{"formula": "SrCoAs₂", "sg": "#129", "xc": "r2SCAN + SOC", "orbital moments (spins along [1 −1 0], Co) [μB]": 0.069, "orbital moments (spins along [110], Co) [μB]": 0.041}
{"formula": "LaYRu", "sg": "#107", "xc": "r2SCAN+rVV10", "absorption of a small sphere in water (400 to 700 nm) [μm²/μm³]": 15, "absorption of a small sphere in water (700 to 1350 nm) [μm²/μm³]": 4.8}
{"formula": "NaAgUS₃", "sg": "#11", "xc": "r2SCAN meta-GGA", "sizes of spin moments (with spin-orbit coupling, U) [μB]": 1.76, "net spin moment (with spin-orbit coupling) [μB per formula unit]": 1.89}
{"formula": "BaAg₄Sb₂", "sg": "#136", "xc": "r2SCAN meta-GGA", "electrons per atom (filled shells, Ba 5p)": 6.0, "band centre from the Fermi level (filled shells, Ba 5p) [eV]": -13.54, "electrons per atom (filled shells, Ag 4d)": 9.9, "band centre from the Fermi level (filled shells, Ag 4d) [eV]": -4.82, "electrons per atom (filled shells, Sb 5s)": 1.8, "band centre from the Fermi level (filled shells, Sb 5s) [eV]": -9.39}
{"formula": "TlLaGeS4", "sg": "P21/m", "xc": "r2SCAN+rVV10", "energy above hull [meV/atom]": 0.0, "cohesive energy [eV/atom]": 4.52, "density [g/cm³]": 5.01, "formation energy with spin-orbit coupling [eV/atom]": -1.216}
{"formula": "beta-HfNI", "xc": "r2SCAN shifted to the HSE06 gap + SOC", "refractive index at 589 nm (across c)": 2.71, "refractive index at 589 nm (along c)": 2.72}
{"formula": "Na₃LiU₃S₈", "sg": "#166", "xc": "r2SCAN meta-GGA", "nearest neighbours (U–S) [Å]": 2.68, "nearest neighbours (Li–S) [Å]": 2.76, "nearest neighbours (Na–S) [Å]": 2.88}
{"formula": "La₄RuCu₃", "sg": "#123", "xc": "r2SCAN meta-GGA", "resistivity times mean free path along worst axis [×10⁻¹⁶ Ω m²]": 21.1}
{"formula": "Hf₃Zr₂Pt₂", "sg": "#12", "xc": "r2SCAN meta-GGA", "absorption of a small sphere in water (400 to 700 nm) [μm²/μm³]": 15, "absorption of a small sphere in water (700 to 1350 nm) [μm²/μm³]": 4.8}
{"formula": "Rb₂Li₃F₅", "sg": "#72", "xc": "r2SCAN meta-GGA", "electron effective mass [electron masses]": 0.71}
{"formula": "Cs₄LaU₃Se₈", "sg": "#166", "xc": "r2SCAN+rVV10", "nearest neighbours (U–Se) [Å]": 2.97, "nearest neighbours (La–Se) [Å]": 3.02, "nearest neighbours (Cs–Se) [Å]": 3.57}
{"formula": "AuV₃O₉", "sg": "#15", "xc": "r2SCAN + SOC", "r2SCAN gap with the coupling [eV]": 1.67}
{"formula": "V₃P", "sg": "#82", "xc": "r2SCAN meta-GGA", "mean Bader charge (V) [e]": 0.61, "mean Bader charge (P) [e]": -1.83}
{"formula": "ICl", "sg": "#14", "xc": "r2SCAN+rVV10", "electrons per atom (filled shells, I 5p)": 4.7, "band centre from the valence band top (filled shells, I 5p) [eV]": -2.20, "electrons per atom (filled shells, Cl 3p)": 5.3, "band centre from the valence band top (filled shells, Cl 3p) [eV]": -2.53}
{"formula": "Fr₃Cl₂F", "sg": "#164", "xc": "r2SCAN+rVV10", "energy above hull [meV/atom]": 52, "density [g/cm³]": 5.55, "formation energy with spin-orbit coupling [eV/atom]": -2.404}
{"formula": "La3NSe3", "sg": "Pnma", "xc": "r2SCAN+rVV10", "electrons per atom (filled shells, La 5d)": 1.7, "band centre from the valence band top (filled shells, La 5d) [eV]": -2.29, "electrons per atom (filled shells, La 4f)": 0.2, "band centre from the valence band top (filled shells, La 4f) [eV]": -1.08, "electrons per atom (filled shells, N 2p)": 3.9, "band centre from the valence band top (filled shells, N 2p) [eV]": -1.07}